At the r2SCAN+rVV10 level, K<sub>2</sub>Ti<sub>3</sub>Sb<sub>2</sub>Te<sub>2</sub> [P-3m1] shows a density of 4.49 g/cm³, an energy above competing phases of 188 meV/atom, a cohesive energy of 3.71 eV/atom and a states at Fermi level of 0.37 per eV per atom.
According to r2SCAN+rVV10, Tl<sub>3</sub>Sb (thallium antimonide) [P6<sub>3</sub>/m] (spin-restricted) has a density of 9.93 g/cm³, a cohesive energy of 2.50 eV/atom and a states at Fermi level of 0.12 per eV per atom.
At the r2SCAN+rVV10 level, LiGa<sub>3</sub>Al<sub>2</sub>Te<sub>2</sub>Se<sub>6</sub> [C2] shows a density of 4.62 g/cm³, an energy above competing phases of 33 meV/atom and a cohesive energy of 3.62 eV/atom.
According to r2SCAN, Ni5Pt10CuZn3Al [Pm] has a density of 15.52 g/cm³, an energy above competing phases of 17 meV/atom, a cohesive energy of 4.99 eV/atom and a states at Fermi level of 0.54 per eV per atom.
At the r2SCAN level, KSr3Ir8 [R32] shows a density of 10.48 g/cm³, an energy above competing phases of 79 meV/atom, a cohesive energy of 5.47 eV/atom and a states at Fermi level of 0.58 per eV per atom.
At the r2SCAN level, Y<sub>4</sub>Zr<sub>5</sub>W<sub>2</sub>C<sub>8</sub> (yttrium zirconium tungsten carbide) [C2/m] shows a density of 7.27 g/cm³, an energy above competing phases of 135 meV/atom, a cohesive energy of 6.99 eV/atom and a states at Fermi level of 0.34 per eV per atom.
At the r2SCAN level, Na22Ge8Se7 [P-3] shows a density of 2.81 g/cm³, an energy above competing phases of 48 meV/atom and a cohesive energy of 2.73 eV/atom.
According to r2SCAN+rVV10, Ba<sub>3</sub>Ge<sub>4</sub> (barium germanide) [Immm] has a density of 5.53 g/cm³, an energy above competing phases of 39 meV/atom, a cohesive energy of 3.94 eV/atom and a states at Fermi level of 0.51 per eV per atom.
At the r2SCAN+rVV10 level, Ni<sub>2</sub>Cd<sub>3</sub>Ge (nickel cadmium germanide) [Fd-3m] shows a density of 9.45 g/cm³, an energy above competing phases of 1 meV/atom, a cohesive energy of 3.12 eV/atom and a states at Fermi level of 0.37 per eV per atom.
At the r2SCAN level, Ti<sub>3</sub>NbGaGe<sub>7</sub> (titanium niobium gallium germanide) [C2] shows a density of 7.07 g/cm³, an energy above competing phases of 47 meV/atom, a cohesive energy of 4.59 eV/atom and a states at Fermi level of 0.32 per eV per atom.
At the r2SCAN level, Cs3Ir2H9 [R-3c] shows a density of 5.01 g/cm³, an energy above competing phases of 30 meV/atom and a cohesive energy of 3.03 eV/atom.
According to r2SCAN, AlTi<sub>2</sub>VO<sub>6</sub> (aluminum titanium vanadium oxide) [R3] has a density of 4.53 g/cm³, an energy above competing phases of 51 meV/atom and a cohesive energy of 6.53 eV/atom.
According to r2SCAN, KBaHfWO6 [F-43m] has a density of 7.88 g/cm³, an energy above competing phases of 44 meV/atom, a cohesive energy of 6.39 eV/atom and a states at Fermi level of 0.22 per eV per atom.
At the r2SCAN level, La<sub>2</sub>ThScNi<sub>3</sub>Cu [Pmm2] shows a density of 7.70 g/cm³, an energy above competing phases of 34 meV/atom, a cohesive energy of 4.76 eV/atom and a states at Fermi level of 0.70 per eV per atom.
At the PBEsol level, Th<sub>3</sub>Te (thorium telluride) [Pbcm] shows a density of 11.07 g/cm³, an energy above competing phases of 159 meV/atom and a states at Fermi level of 1.23 per eV per atom.
At the r2SCAN level, Rb3LaIrO6 [C2] shows a density of 5.72 g/cm³, an energy above competing phases of 155 meV/atom and a cohesive energy of 4.47 eV/atom.
At the r2SCAN level, La2AcNi6B6C3 [I4/mmm] shows a density of 7.45 g/cm³, an energy above competing phases of 33 meV/atom, a cohesive energy of 5.94 eV/atom and a states at Fermi level of 0.35 per eV per atom.
According to r2SCANh, Pt<sub>35</sub>SnS<sub>36</sub> (platinum tin sulfide) [Pmm2] has a density of 9.97 g/cm³.
At the r2SCAN level, Ba2AlTaO6 [P63/mmc] shows a density of 7.35 g/cm³, an energy above competing phases of 11 meV/atom and a cohesive energy of 6.54 eV/atom.
According to r2SCAN, Li2CdGeO4 [Pc] has a density of 4.61 g/cm³, an energy above competing phases of 15 meV/atom and a cohesive energy of 4.33 eV/atom.
At the r2SCAN level, CaIr2P2 [P3221] shows a density of 9.06 g/cm³, an energy above competing phases of -28 meV/atom and a cohesive energy of 5.65 eV/atom.
According to r2SCAN+U, Cs<sub>3</sub>Mo<sub>2</sub>O<sub>8</sub> (cesium molybdenum oxide) [P1] has a density of 4.13 g/cm³ and an energy above competing phases of 40 meV/atom.
According to r2SCAN, Cd2SiS4 [Fddd] has a density of 3.99 g/cm³, an energy above competing phases of 78 meV/atom and a cohesive energy of 3.37 eV/atom.
At the r2SCAN level, Cs<sub>2</sub>SnS<sub>3</sub> (cesium tin sulfide) [Cmcm] shows a density of 3.88 g/cm³, an energy above competing phases of 39 meV/atom and a cohesive energy of 3.34 eV/atom.
According to rev-vdW-DF2, In<sub>4</sub>O<sub>5</sub>(NO<sub>3</sub>)<sub>2</sub> [P2/c] has a density of 4.86 g/cm³.
At the r2SCAN+U level, barium nickel trioxide [R-3m] shows a density of 6.26 g/cm³, an energy above competing phases of 57 meV/atom and a states at Fermi level of 0.28 per eV per atom.
At the r2SCAN level, NaCu4Zn5Sn2 [P4/mbm] shows a density of 7.42 g/cm³, an energy above competing phases of 81 meV/atom, a cohesive energy of 2.59 eV/atom and a states at Fermi level of 0.23 per eV per atom.
At the r2SCAN level, La<sub>3</sub>CuO<sub>3</sub>Se<sub>2</sub> [P4/nmm] shows a density of 6.47 g/cm³, an energy above competing phases of 2 meV/atom and a cohesive energy of 6.12 eV/atom.
At the r2SCAN level, Hf<sub>2</sub>S<sub>3</sub> (hafnium sulfide) [Fddd] shows a density of 7.62 g/cm³, an energy above competing phases of 9 meV/atom, a cohesive energy of 6.07 eV/atom and a states at Fermi level of 0.39 per eV per atom.
Experimentally, AgSbS2 (miargyrite, C2/c) has a density of 5.29 g/cm³ (X-ray density from unit cell). At the r2SCAN+D4 level, silver antimony disulfide [Pnma] shows a density of 5.22 g/cm³ and an energy above competing phases of 15 meV/atom.
In the lab, W5Si3 (W5Si3-type, D8m, I4/mcm) shows a density of 14.56 g/cm³ (X-ray). At the LDA level, pentatungsten trisilicide [P4/nmm] shows a density of 14.75 g/cm³, an energy above competing phases of 4 meV/atom and a states at Fermi level of 0.25 per eV per atom.
According to r2SCAN+rVV10, Ta2WSiTe6 [Pnma] has a density of 8.65 g/cm³, an energy above competing phases of 14 meV/atom and a cohesive energy of 4.83 eV/atom.